{"formula": "Ga7P6As", "sg": "R3m, no. 160", "xc": "LDA", "volume [Å³ per atom]": 20.1}
{"formula": "CaFe2Se4", "sg": "I41/amd", "xc": "MACE-MPA-0 (machine-learned potential)", "remark": "doubtful: it relaxed to a cell whose proportions differ from the given one's by over 8%", "volume [Å³ per atom]": 22.2}